DFT results

With r2SCAN, we obtain for AlCuHo in P-62m a single-crystal elastic constant C11 of 142 GPa, a single-crystal elastic constant C12 of 55.4 GPa, a single-crystal elastic constant C13 of 76.7 GPa, a single-crystal elastic constant C33 of 122 GPa and a single-crystal elastic constant C44 of 69.1 GPa.

Calculations on Fr2TeBr4Cl2 in I4/mmm with r²SCAN+rVV10 yield a bulk-to-shear modulus ratio of 1.79, a longitudinal sound velocity of 2.25 km/s, a shear sound velocity of 1.27 km/s, an average sound velocity of 1.41 km/s, a characteristic Debye temperature Θ of 128 K and a minimum phonon thermal conductivity of 0.25 W/m·K.

With r2SCAN, we obtain for CuBaF5 in Imma an E_f of -2.8 eV atom⁻¹.

With r2SCAN, we obtain for Mg2SrSi2 in I4/mmm a real permittivity ε′ at 633 nm of 12 and an imaginary part of the dielectric function at 633 nm of 17.

With r2SCAN, we obtain for RhVAs in Pnma a dE_g/dP of -5.2 meV/GPa, a computed ∂Eg/∂(ln V) of 0.88 eV, a computed volume deformation potential of the minimum direct band gap of 0.29 eV, a volume dependence of the magnetic moment, ∂ln m/∂ln V of 1.32 and a bulk modulus (K) of 168 GPa.

Calculations on SnCu8S8 in P-4m2 with r2SCAN yield a λ at the reflectance dip of 620 nm and a minimum reflectance of the dip of 11 %.

Calculations on La6P3SeS2 in C2/m with r²SCAN+rVV10 yield an ε2^inter(0.5 eV) of 3.8, an ε2^inter(0.75 eV) of 1.6, an ε2^inter(1 eV) of 0.73, an ε2^inter(1.25 eV) of 0.36, an ε2^inter(1.5 eV) of 0.26 and an ε2^inter(2 eV) of 0.62.

With r2SCAN, we obtain for CdCr2SeS3 in Imm2 an electron mass parallel to the b-axis of 0.37 m_e, an effective mass of electrons along the crystallographic a axis of 0.39 m_e and an effective mass of electrons along the crystallographic c axis of 0.39 m_e.